F-modified Si(100) (8.5 F atoms/nm² added to the clean p(2×2) buckled-dimer surface), recoil ejection of SiF2 from the surface, center-of-mass impulse on SiF2 along the outward normal, with its Si atom 1.49 Å below the highest atom and 2 Si-Si bonds to the substrate, cell area 1.18 nm², T = 0 K | RPBE on r²SCAN geometries (remark: the same calculation in r2SCAN missed its lab check on differences between elements' cohesive energies) | frozen-geometry removal energy E_rem of neutral SiF2 2.55 eV